First-principles data

Formula  Case  Theory  Remark  Result
adsorbate-free Mo (110) facet  F atom (in F4Mo; bonded to Mo) of reacted MoF6 (split into F4Mo (on Mo) and 2 × F (on Mo)), areal coverage of 0.89 per square nanometer  r2SCAN on r2SCAN+rVV10 geometries  other products may be lower  atoms-in-molecules (AIM) charge on F in the ground state -0.62 e; Bader charge of F with the core hole (hole charge included) 0.00 e; adsorbate's uptake of Bader electrons in response to core ionisation (overstates the charge transfer) 0.78
non-crystalline Al$_{2}$O$_{3}$ with 7.2 surface OH groups per square nanometer  reaction [C2H5S]* + MoCl5 → Cl* + [C2H5S]MoCl4 at a full inhibitor layer of ethanethiol (bound by EtSH + OH* → C2H5S* + H2O; 4.5 per nm²), 1.11 nm² supercell, gas pressure 10 Pa  transition-state theory on rev-vdW-DF2//r2SCAN+rVV10  not checked against measurements; from a constrained structure, not a true saddle; one patch of a glass that a learned potential made; the slab has a lower form; with estimated vibrations  lg(r$_{net}$ / s⁻¹) per site, competing pathways excluded, T = 250 °C 3.1; lg(r$_{net}$ / s⁻¹) per site, competing pathways excluded, T = 400 °C 1.9; lg(r$_{net}$ / s⁻¹) per site, competing pathways excluded, T = 550 °C 1.1
low-density amorphous InGaZnO$_{4}$ (4.75 g/cm³)  O atom (bonded to 1 In, 1 Ga and 2 Zn; 3.20 Å from the defect) at an O vacancy (charge +2; the missing O was bonded to 3 In and 1 Ga; nearest metals In at 2.4 Å, In at 2.6 Å, Ga at 2.7 Å, In at 3.0 Å and Zn at 3.6 Å)  HSE06 on r2SCAN geometries  such values missed their lab check; a learned potential made the glass; the structure isn't a minimum in HSE06; includes a lasting rearrangement of the glass  ¹⁷O quadrupolar coupling constant C_Q 2.64 MHz
gas-phase reaction Hf(NEtMe)(OMe)3 → Hf(NHMe)(OMe)3 + C2H4  -  PBE0-D3(BJ)  not checked against measurements  ΔH^‡(298 K), single step 274.1 kJ/mol; entropy change from reactants to transition state at 298 K and 1 bar, one step -8 J/(mol K)
free-standing (001) slab of polar orthorhombic (Pca21) ZrO$_{2}$ with 6 cation layers  polar axis c, 1×2 cell, with 2 × (OH⁻ added on the positive face and H⁺ added on the negative face), doped with 2 N for O and 1 O vacancy per 53 Å² cell, dopants in the outermost cation layer at the polarization's negative face  r2SCAN on r2SCAN+rVV10 geometries  not checked against measurements; sensitive to the arrangement of H  doping-induced shift of the vacuum level at the positive polar face relative to that at the negative polar face -1.08 eV
isolated neutral Ti–Rb atom pair  lowest unrestricted SCF solution located  scalar-relativistic LDA  unlike r2SCAN's  number of spin-up minus spin-down electrons with the atoms 0.8 Å apart 1
amorphous SiO$_{2}$ surface carrying 4.1 × 10¹⁴ OH/cm²  band of the Si-O stretch of OH bonded to Si (mixed with the motion of the slab's own bonds; the lower in wavenumber of 2 such; one mode per cell) at the reacting site before the step O-H* + SiH2I2 → O-SiH2I* + HI, 1.5 nm² supercell  rev-vdW-DF2  such values missed their lab check in r2SCAN+rVV10; one small patch, and a learned potential made the glass; less sure, as it couples to atoms that were held  harmonic normal-mode frequency 897 cm⁻¹
Al(N(CH$_{3}$)$_{2}$)(CH$_{3}$)$_{2}$ adsorbate on a γ-TiAl(110) slab with a terminating Al layer  -  rev-vdW-DF2  some starts fell apart, so it may be short-lived  max. C-N bond length (adsorbate) 1.48 Å
Si(100)-(2×1):Cl with one Cl on each dimer atom  etch step (*Si)SiCl3 + Cl(g) → *Si• + SiCl4(g) (Cl• breaking the last Si-Si back bond; once the site has reacted with 2 Cl2), surface unit cell of 1.18 nm²  transition-state theory on HSE06-D3(BJ)//r2SCAN+rVV10  this method missed its lab check on barriers; includes the strain of a crowded layer; semilocal DFT tends to lower or remove radicals' barriers; without the halogen atom's spin-orbit coupling  log10 of the rate per vacant site in s⁻¹ for barrier crossing from the gas phase, 1 Torr and 25 °C -1.2; log10 of the rate per vacant site in s⁻¹ for barrier crossing from the gas phase, 1 Torr and 250 °C 1.2; log10 of the rate per vacant site in s⁻¹ for barrier crossing from the gas phase, 1 Torr and 600 °C 2.5
F on O's site in amorphous In-Ga-Zn oxide (In:Ga:Zn = 10:1:1)  at an O site originally bonded to Ga at 1.87 Å, In at 2.19 Å, In at 2.31 Å, Fermi level at the conduction band minimum, against ½F2 and ½O2  DFT (r2SCAN)  a learned potential made the glass; not checked against measurements; one site in one model  formation energy in charge state +1 -1.48 eV
lone Mg atom on a substrate-free h-BN monolayer having a divacancy  -  RPBE on r2SCAN+rVV10 geometries  the same calculation in r2SCAN+rVV10 missed its lab check  E$_{bind}$ at the most favourable binding site, free-atom reference, positive when bound 4.89 eV; energy at the top of the pass-through barrier, relative to the atom far from the sheet -4.60 eV; energy of the most strongly bound site measured from the adatom state on the pristine sheet -4.94 eV; transition-state energy for passing through the sheet, relative to an adatom on the pristine sheet -4.65 eV
gas-phase reaction Ni(C2Me2)(CO)3 → Ni(C2Me2)(CO)2 + CO  C2Me2: 2-butyne  a collision-limit estimate on ωB97M(2)//PBE0-D3(BJ)  not checked against measurements  log10 of an upper bound on the high-pressure rate constant in s⁻¹ at 200 °C 7.6; log10 of an upper bound on the high-pressure rate constant in s⁻¹ at 300 °C 9.1; log10 of an upper bound on the high-pressure rate constant in s⁻¹ at 400 °C 10.2